1. Cu2MnGeTe4 (space group I-42m): r2SCAN modulus of elasticity in shear 22 GPa, Young's modulus 57 GPa
2. CuCdF4 (space group I4/mcm): r2SCAN modulus of elasticity in shear 37 GPa, Young's modulus 98 GPa
3. orthorhombic LiCaN (lithium calcium nitride) (space group Pnma): r2SCAN modulus of elasticity in shear 43 GPa, Young's modulus 109 GPa
4. tetragonal MgPd4Au4 intermetallic (space group I4/mmm): r2SCAN modulus of elasticity in shear 44 GPa, Young's modulus 120 GPa